Computed values

Crystal & Theory & Remark & Result \\
\hline
elementary step AlH(CH3)2I* + ScI2* → Al(CH3)2I* + ScHI2* on Al/Sc-terminated Al3Sc(111) & rev-vdW-DF2 & the barrier may be too low, as DFT didn't follow the whole path & r(Al···H) of the scissile bond in the transition structure 1.91 angstrom; H···Sc distance in the TS geometry (bond making) 2.40 angstrom; ν_imag of the transition state (magnitude, slab frozen) 25 cm⁻¹; net adsorbate charge at the transition state from Bader analysis -0.75 e; ZPE correction to the forward barrier -0.05 eV \\
the reaction AlH(CH3)I* → Al(CH3)I* + H* on Al-terminated θ-CuAl2(001) & rev-vdW-DF2 & - & r(Al···H) of the scissile bond in the transition structure 3.45 angstrom; ν_imag of the transition state (magnitude, slab frozen) 360 cm⁻¹; net adsorbate charge at the transition state from Bader analysis -0.61 e; ZPE correction to the forward barrier -0.06 eV \\
the reaction AlH3I* + TiI3* → TiHI3* + AlH2I* on Al-terminated Al3Ti(110) & rev-vdW-DF2 & - & r(Al···H) of the scissile bond in the transition structure 2.10 angstrom; H···Ti distance in the TS geometry (bond making) 3.05 angstrom; ν_imag of the transition state (magnitude, slab frozen) 173 cm⁻¹; net adsorbate charge at the transition state from Bader analysis -2.46 e; ZPE correction to the forward barrier -0.04 eV \\
AlH3Br(ads) → AlH2Br(ads) + H(ads) on Al-terminated Al3Ta(110) & rev-vdW-DF2 & - & r(Al···H) of the scissile bond in the transition structure 3.12 angstrom; ν_imag of the transition state (magnitude, slab frozen) 304 cm⁻¹; net adsorbate charge at the transition state from Bader analysis -1.63 e; ZPE correction to the forward barrier -0.03 eV \\